thermal ALD of Rh on Rh(111) from Rh(acac)(CO)2, then AlH3(N(CH3)3), doses: 10 Pa for 2 s then 100 Pa for 10 s, with 5 s purges, acac: acetylacetonate | a mean-field microkinetic model on rev-vdW-DF2 (worse than guessing on published processes) (remark: this model missed its lab check; the model has no sink for the precursor's carbon, so any that stays limits growth; saturation is unsure, as dense layers rebuild the surface; the cycles deposit an excess of the co-reactant's metal, with solid RhAl favoured; the co-reactant alone keeps depositing its own metal) | net Rh atom uptake per ALD cycle at 100 °C 0.011 atoms/nm² | net Rh atom uptake per ALD cycle at 200 °C 0.019 atoms/nm²